DFT results

crystal, symmetry, functional, remark, directional harmonic mean hole mass ⟨1/mh*⟩⁻¹ [m₀]
rhombohedral AsCdGaS, R3m, GGA-PBEsol, -, 0.095
tetragonal Ga4InP2Sb3, I-4m2, HLE16, doubtful: the gap is so narrow that the bands may be inverted, 0.064